DFT results

Ag2 C2 N2 O1 S1 (space group Pm, no. 6)
functional: r²SCAN
mean electron mass: 0.68 electron masses

Cd1 In2 S2 Se2 (space group C2, no. 5)
functional: r²SCANh
computed widest gap near the Fermi level: 2.192 eV
computed gap between filled and empty levels: 2.192 eV
expt.: Cd1 In2 S2 Se2 (phase not stated): band gap 1.95 eV (298 K)